* perovskite CaTiO3 with 4 Ca replaced by Bi and 4 Ti by Sc in a supercell of 8 formula units, one quasi-random cell, stress-free, space group Cc, pseudocubic axes a ≤ b ≤ c: LDA (remark: not checked against measurements; the perovskite cell's tilts and polarity may come from its cation order; includes local shifts around the defects) average polar displacement of Ti along a 0.097 Å, mean polar off-centring of titanium along the b axis 0.097 Å, avg. Ti polar shift ∥ c 0.142 Å